First-principles data

BaSc$_{8}$As$_{5}$Se$_{5}$ in #10 was studied in r²SCAN, where its magnetization M equals 0.0 μB per atom.